CaLi2 (Fd-3m, #227) | HSE06 | density of states within about 0.2 eV of the Fermi level: 0.653 states/eV per atom
AgIn3La2 (P3m1, #156), at 6 GPa | WC | density of states within about 0.2 eV of the Fermi level: 0.459 states/eV per atom
GaPSSe3 (P1, #1) | PBE0 (remark: without LO-TO splitting) | top optical phonon: 527 cm⁻¹
2H-CuO2Y, under +1.2% shear between [11-20] and [1-100] | GGA-PBEsol (remark: without LO-TO splitting) | top optical phonon: 730 cm⁻¹
AlGa2Y4 (R-3m, #166) | SevenNet-0 (machine-learned potential) | lowest optical phonon at the zone centre (negative if imaginary): 63.44 cm⁻¹
AlNi4Y (Cmmm, #65) | r²SCAN | density: 7.021 g/cm³ | mean distance to the nearest neighbour: 2.495 Å | lattice constant a: 4.974 Å | lattice constant b: 8.381 Å | lattice constant c: 3.979 Å | mean distance from the Al site to its 8 nearest neighbours: 2.439 Å
CrO6Sn2Zn (R3, #146) | HSE06 | calculated band gap: 0.0 eV
Zr4S3Se2Te3 (P3m1) | SCAN+rVV10 | density of states within about 0.4 eV of the Fermi level: 0.411 states/eV per atom
CdHg2Se2Te (Imm2) | HSE06 | volume: 31 Å³ per atom
In2Sb (P63/mmc, #194), in the In2Bi lattice | LDA (remark: doubtful) | density of states within about 0.2 eV of the Fermi level: 0.415 states/eV per atom
Ba3HfO9TiZr (P3m1, #156) | GGA-PBEsol | shear modulus (Hill average): 104.5 GPa | Young's modulus (Hill average): 260.3 GPa | highest zone-centre vibration of the computed cell: 787.1 cm⁻¹ | Poisson's ratio (Hill average): 0.245 | longitudinal speed of sound in a polycrystal: 6.641 km/s | transverse speed of sound in a polycrystal: 3.860 km/s
MgMoN2 (P63/mmc, #194), biaxially strained by +4.5% in the (10-10) plane, cell otherwise fixed | r2SCAN+D3(BJ) (remark: without LO-TO splitting) | top optical phonon: 727 cm⁻¹
Cd4Mg2S3Se3 (P3m1, #156), (0001) biaxial strain, ε = -1% | GGA-PBEsol | volume: 25 Å³ per atom
Cd3ZnS2Te2 (R3m) | GGA-PBEsol (remark: without LO-TO splitting) | top optical phonon: 305 cm⁻¹
TaNbN2 (P-62m) | PET-OMAD-S (machine-learned potential) (remark: without LO-TO splitting) | top optical phonon: 594 cm⁻¹
GeNi2Ru2Si3Sr2 (C2, #5) | r²SCAN | shortest distance from Ru to its first shell of neighbours: 2.326 Å | longest distance from Ru to its first shell of neighbours: 2.417 Å